- LiZn2GaS4 [I-42m, #121], -2.4% biaxial strain in the (100) plane, other dimensions held: B1WC calculated band gap 3.75 eV